| compound | system | functional | Hf-N Wiberg bond order (bond to the leaving group) | intrinsic atomic orbital charge on the central Hf [e] | intrinsic atomic orbital charge on the leaving N [e] | Hf-F Wiberg bond order (forming bond) |
|---|---|---|---|---|---|---|
| first transition state in the aqueous cleavage of the Hf-N bond of HfF3-NH2 (a cluster model of the oxidised surface of a nitride of Hf) by F⁻ | 3 further explicit waters, etchant at 1 mol/L, a path on which the metal first binds the new group; at this point: Hf-F forms | ωB97M-V/SMD//B3LYP-D4 | 0.35 | 1.81 | -0.80 | 0.11 |